## corundum-type Mg4Ta2O9, (11-20) biaxial strain, ε = -1.2%
GGA-PBEsol results
conduction-band effective mass: 1.03 m₀

## hexagonal Cd2 Ga1 In1 O5 (P63/mmc, no. 194), (10-10) biaxial strain, ε = -0.8%
GGA-PBE results
remark: doubtful: the gap is so narrow that the bands may be inverted
conduction-band effective mass: 0.10 m₀

## orthorhombic O5 Ta2 (Cmmm, no. 65), (010) biaxial strain, ε = -1.2%
GGA-PBEsol results
remark: doubtful
conduction-band effective mass: 0.39 m₀

## tetragonal Hf1 O4 Si1 (P-421m, no. 113)
r²SCAN results
conduction-band effective mass: 1.60 m₀